Q: What does rev-vdW-DF2 give for HCOOH adsorbed on Ru(0001) precovered with 1.3 (EtCp) per nm² (1.59 nm² cell)?
A: The closest O(ads)–Ru(surf) contact is 2.20 angstrom, the longest oxygen-carbon bond length in the adsorbate is 1.31 angstrom, the C–H bond length in the adsorbate is 1.10 angstrom and the O–H bond length in the adsorbate is 1.04 angstrom.